Task: estimate the optB86b-vdW result for monoclinic ordered AgAuSe<sub>0.5</sub>S<sub>0.5</sub> in Pm (remark: doubtful: it includes the strain energy of another functional's geometry).
Answer: mixing energy relative to AgAuS and AgAuSe in the P21/m structure 5.238 meV/atom